Calculated properties

gas-phase reaction LaCp2(nPr) → LaCp2 + nPr / a collision-limit estimate on ωB97M(2)//PBE0-D3(BJ) (remark: not checked against measurements) / upper bound on log10(k∞/s⁻¹) at 200 °C: -8.6 / upper bound on log10(k∞/s⁻¹) at 300 °C: -3.6 / upper bound on log10(k∞/s⁻¹) at 400 °C: 0.0
gas-phase reaction InMe2(SiH3) → InMe(SiH3) + Me / a collision-limit estimate on ωB97M(2)//PBE0-D3(BJ) (remark: not checked against measurements) / upper bound on log10(k∞/s⁻¹) at 200 °C: -11.5 / upper bound on log10(k∞/s⁻¹) at 300 °C: -6.3 / upper bound on log10(k∞/s⁻¹) at 400 °C: -2.7
the gas-phase reaction Nb(SiH3)F4 → NbF4 + SiH3 / a collision-limit estimate on PBE0-D3(BJ) (remark: not checked against measurements) / upper bound on log10(k∞/s⁻¹) at 200 °C: -0.7 / upper bound on log10(k∞/s⁻¹) at 300 °C: 2.6 / upper bound on log10(k∞/s⁻¹) at 400 °C: 4.8
the gas-phase reaction NbCl5(AsH3) → NbCl5 + AsH3 / a collision-limit estimate on r²SCAN-D4//PBE0-D3(BJ) (remark: not checked against measurements; at the collision or kT/h limit) / upper bound on log10(k∞/s⁻¹) at 300 °C: 13.1
gas-phase reaction Ru(CO)4(PH3) → Ru(CO)4 + PH3 / a collision-limit estimate on PBE0-D3(BJ) (remark: not checked against measurements) / upper bound on log10(k∞/s⁻¹) at 200 °C: 3.9 / upper bound on log10(k∞/s⁻¹) at 300 °C: 6.3 / upper bound on log10(k∞/s⁻¹) at 400 °C: 8.1
gas-phase reaction RhBr2 → RhBr + Br / a collision-limit estimate on CCSD(T)//PBE0-D3(BJ) (remark: not checked against measurements; spin-orbit coupling is treated only roughly; the program warned about an electronic state) / upper bound on log10(k∞/s⁻¹) at 200 °C: -11.4 / upper bound on log10(k∞/s⁻¹) at 300 °C: -6.6 / upper bound on log10(k∞/s⁻¹) at 400 °C: -3.1
gas-phase reaction V(iPr)4 → V(iPr)3 + iPr / a collision-limit estimate on PBE0-D3(BJ) (remark: not checked against measurements) / upper bound on log10(k∞/s⁻¹) at 200 °C: 0.5
the gas-phase reaction Fe(OAc)2 → Fe(OAc) + OAc / a collision-limit estimate on CCSD(T)//PBE0-D3(BJ) (remark: not checked against measurements; a ground state's spin is unsure; the program warned about an electronic state) / upper bound on log10(k∞/s⁻¹) at 200 °C: -34.2 / upper bound on log10(k∞/s⁻¹) at 300 °C: -24.8 / upper bound on log10(k∞/s⁻¹) at 400 °C: -18.3
the gas-phase reaction AlMeCl2(PMe3) → AlMeCl2 + PMe3 / a collision-limit estimate on PBE0-D3(BJ) (remark: not checked against measurements) / upper bound on log10(k∞/s⁻¹) at 200 °C: 3.6 / upper bound on log10(k∞/s⁻¹) at 300 °C: 6.2 / upper bound on log10(k∞/s⁻¹) at 400 °C: 8.1
gas-phase reaction IrF → Ir + F / a collision-limit estimate on CCSD(T)//PBE0-D3(BJ) (remark: not checked against measurements; spin-orbit coupling is treated only roughly; the program warned about an electronic state) / upper bound on log10(k∞/s⁻¹) at 200 °C: -23.8 / upper bound on log10(k∞/s⁻¹) at 300 °C: -16.9 / upper bound on log10(k∞/s⁻¹) at 400 °C: -12.1
gas-phase reaction ReMe(CO)5 → Re(CO)5 + Me / a collision-limit estimate on CCSD(T)//PBE0-D3(BJ) (remark: not checked against measurements) / upper bound on log10(k∞/s⁻¹) at 200 °C: -8.8 / upper bound on log10(k∞/s⁻¹) at 300 °C: -4.1 / upper bound on log10(k∞/s⁻¹) at 400 °C: -0.8